At the r2SCAN+rVV10 with HSE06 band edges level, Sn on As's site in InAsSe3 (space group C2/m) (in the growth that favours it most) (remark: further charges may be stable) shows a formation energy with Fermi level in mid gap of 0.51 eV.